Calculations on barium cobalt orthosilicate (P63, hexagonal) with r2SCAN+U yield a principal EFG component Vzz at the Co site of 3.36 ×10²¹ V/m², a cobalt electric field gradient (EFG) asymmetry parameter of 0.47, a modulus of the cobalt nuclear quadrupole coupling e²Qq/h of 34.1 MHz, a highest-frequency Co NQR line of 7.14 MHz, a principal EFG component Vzz at the Si site of 0.68 ×10²¹ V/m² and a silicon electric field gradient (EFG) asymmetry parameter of 0.78.

With r2SCAN, we obtain for HfCo5B2 (hafnium cobalt boride) (Immm, orthorhombic) a principal EFG component Vzz at the Hf site of -8.38 ×10²¹ V/m², a hafnium electric field gradient (EFG) asymmetry parameter of 0.34, a modulus of the hafnium nuclear quadrupole coupling e²Qq/h of 683 MHz, a highest-frequency Hf NQR line of 145 MHz, a principal EFG component Vzz at the B site of 0.49 ×10²¹ V/m² and a boron electric field gradient (EFG) asymmetry parameter of 0.11.

With r2SCAN, we obtain for Y6C3S (P21/m, monoclinic) a principal EFG component Vzz at the S site of 1.84 ×10²¹ V/m², a sulfur electric field gradient (EFG) asymmetry parameter of 0.20, a modulus of the sulfur nuclear quadrupole coupling e²Qq/h of 3.09 MHz and a highest-frequency S NQR line of 1.56 MHz.

Calculations on the Mg-Pd-Ga compound Mg3Pd2Ga7 (C2/c, monoclinic) with r2SCAN yield a principal EFG component Vzz at the Pd site of -2.28 ×10²¹ V/m², a palladium electric field gradient (EFG) asymmetry parameter of 0.15, a modulus of the palladium nuclear quadrupole coupling e²Qq/h of 36.4 MHz and a highest-frequency Pd NQR line of 10.9 MHz.

With r2SCAN+U, we obtain for ZnCo3F8 (zinc cobalt fluoride) (C222, orthorhombic) a principal EFG component Vzz at the Zn site of -1.56 ×10²¹ V/m², a zinc electric field gradient (EFG) asymmetry parameter of 0.81, a modulus of the zinc nuclear quadrupole coupling e²Qq/h of 4.60 MHz and a highest-frequency Zn NQR line of 1.26 MHz.

Calculations on KAgCO3 (Ibca) with r2SCAN yield a principal EFG component Vzz at the K site of 0.95 ×10²¹ V/m², a potassium electric field gradient (EFG) asymmetry parameter of 0.42, a modulus of the potassium nuclear quadrupole coupling e²Qq/h of 1.39 MHz, a highest-frequency K NQR line of 0.713 MHz, a principal EFG component Vzz at the Ag site of -18.0 ×10²¹ V/m² and a silver electric field gradient (EFG) asymmetry parameter of 0.00.

Calculations on Rh2TaSi (rhodium tantalum silicide) (I4/mmm, tetragonal) with r2SCAN yield a principal EFG component Vzz at the Si site of 3.32 ×10²¹ V/m² and a silicon electric field gradient (EFG) asymmetry parameter of 0.00.

Calculations on the Ba-Pt-Ag-In compound BaPtAgIn (R3m, rhombohedral) with r2SCAN yield a principal EFG component Vzz at the In site of 21.2 ×10²¹ V/m², an indium electric field gradient (EFG) asymmetry parameter of 0.00, a modulus of the indium nuclear quadrupole coupling e²Qq/h of 395 MHz and a highest-frequency In NQR line of 65.8 MHz.